Computed values

Crystal  Case  Theory  Remark  Effective coordination number averaged over Ti sites  Average Ti–ligand distance in the first coordination shell [Å]  Average Bader effective charge of Ti [e]  Average change in bond vectors far from the dopants [Å]
Pca2_1 Hf0.5Zr0.5O2 (010) slab in vacuum (6 cation layers)  polar axis c, Hf and Zr in alternate planes, 2×1 cell, bare, doped with 1 Ti for Hf per 53 Å² cell, dopants in the middle layers  r2SCAN+rVV10  not checked against measurements  5.5  1.962  2.34  0.13